First-principles data

Within r2SCAN+U, Mn1 O6 Rb2 Te1 [P-31c, trigonal] is found to have an electron mass (in the ab plane) of 9.3 m_e and an electron mass (along c) of 26 m_e.

Cl2 Cs1 O2 P1 [Pnma, orthorhombic] was studied in r2SCAN, where its electron mass (along a) equals 0.77 m_e, its electron mass (along c) equals 0.92 m_e and its electron mass (along b) equals 1.4 m_e.

Within r2SCAN+rVV10, Na3Y2PuTe6 [C2/m] is found to have an electron mass (along a) of 7.7 m_e and an electron mass (along b) of 12 m_e.

Within r2SCAN, Hf1 Li2 Rb2 S4 [C2/m, monoclinic] is found to have an electron mass (along b) of 0.26 m_e and an electron mass (along c) of 0.91 m_e.

Ag1 In5 Se8 [C2, monoclinic] was studied in r2SCAN+rVV10, where its electron mass (at 19° from [101]) equals 0.13 m_e, its electron mass (at 20° from [10−1]) equals 0.14 m_e and its electron mass (along b) equals 0.17 m_e.

Within r2SCAN+rVV10, Cs1 S8 Tb5 [C2/m, monoclinic] is found to have an electron mass (along b) of 0.29 m_e, an electron mass (at 26° from the normal to the ab plane) of 1.5 m_e and an electron mass (at 4° from [10−1]) of 2.4 m_e.

Within r2SCAN, wurtz-stannite Cu2HgSiSe4 is found to have an electron mass (along c) of 0.087 m_e, an electron mass (along a) of 0.087 m_e and an electron mass (along b) of 0.11 m_e.

Within r2SCAN, Ba2 F10 Zn3 [C2/m, monoclinic] is found to have an electron mass (normal to the ab plane) of 0.52 m_e, an electron mass (along b) of 0.52 m_e and an electron mass (along a) of 0.56 m_e.

Cu3VTe3Se [R3m] was studied in r2SCAN, where its electron mass (in the ab plane) equals 2.2 m_e and its electron mass (along c) equals 2.2 m_e.

Within r2SCAN, Be1 Li2 O4 Pb1 [I-4, tetragonal] is found to have an electron mass (in the ab plane) of 0.50 m_e and an electron mass (along c) of 0.48 m_e.

Within r2SCAN, Ca1 Na1 O3 Tl1 [P2_1/m, monoclinic] is found to have an electron mass (at 5° from the normal to the bc plane) of 0.30 m_e, an electron mass (along b) of 0.33 m_e and an electron mass (at 5° from c) of 0.40 m_e.

Within r2SCAN+rVV10, Br6 Cs2 K1 Tl3 [C2/m, monoclinic] is found to have an electron mass (along b) of 0.43 m_e, an electron mass (at 3° from the normal to the ab plane) of 0.93 m_e and an electron mass (at 3° from a) of 8.8 m_e.